| crystal | symmetry | case | method | remark | result |
|---|---|---|---|---|---|
| CsHF | C2/m, no. 12 | O_F center, 1 of 8 replaced | DFT-r2SCAN | - | theoretical largest Eg near the Fermi energy 4.351 eV; theoretical electronic gap between occupied and empty levels 0.825 eV |
| Ga3AlN3P | P3m1 | neutral Al-on-Ga antisite (site 2 of 6), 48-atom cell | mBEEF | - | N(E) within ~0.4 eV of EF 0.039 states/eV per atom |
| YScPt2 | Fm-3m, no. 225 | Hf_Sc center, 1 of 8 replaced | DFT-HSE06 | doubtful: it includes the strain energy of another functional's geometry | substitution energy E_sub 0.56 eV |
| CaPdAgSi2 | - | (100)-oriented film, slab thickness of about 10 Å | DFT-PBEsol | - | N(E) within ~0.2 eV of EF 0.522 states/eV per atom |
| Nb6C5N | P-31m, no. 162 | (10-10)-oriented surface, slab thickness = 13.8 Å | DFT (LDA) | doubtful: it includes the strain energy of another functional's geometry | surface formation energy 3.92 J m-2 |
| CuAg3Cd2Ge2S4Se4 | C2 | - | SCAN0 | - | theoretical energy gap 1.98 eV |
| V3Mo2Pd | P4/mmm, no. 123 | Ti_V center (next to 4 Mo, 4 Pd and 6 V), 1 of 12 replaced | DFT-r2SCAN | - | N(E) within ~0.4 eV of EF 0.902 states/eV per atom |
| Mg2BrI3 | Pm, no. 6 | 2D sheet, 2L | r2SCAN+rVV10 | - | theoretical direct band gap 4.273 eV |
| Pt2NiSi4 | R-3m, no. 166 | (10-11)-oriented surface, slab thickness = 9.7 Å | DFT-r2SCAN | - | work function 4.87 eV |
| Li2Cd2PSb | R3m | neutral Li vacancy (4-fold site), 24-atom cell, from the pure elements | DFT-PBEsol | - | energy of formation 1.35 eV |
| CaZr4Zn5 | P4/mmm, no. 123 | - | r2SCAN+D3(BJ) | - | N(E) within ~0.2 eV of EF 0.346 states/eV per atom |
| Sb16Te5Se | P2/m, no. 10 | - | rev-vdW-DF2 | - | ΔHf -0.07 eV per atom |
| CaPd4In2 | - | (100) film, about 12 Å thick (on the ordered crystal's own axes) | DFT (LDA) | - | work function 3.82 eV |
| Co3Al3Si | R-3m, no. 166 | neutral Si_i center, supercell of 28 atoms | DFT-HSE06 | - | N(E) within ~0.4 eV of EF 0.222 states/eV per atom; near-EF spin polarization 13.60 %; largest local magnetic moment (spin contribution) 0.963 μ_B |
| Ti2TaGe6 | C222, no. 21 | (001)-oriented surface, slab thickness = 20.2 Å | DFT-HSE06 | - | work function 4.13 eV |
| TaPd2 | Immm, no. 71 | Na_Ta center, 1 of 9 replaced | PET-OMAD-S (machine-learned potential) | - | substitution energy E_sub 2.33 eV |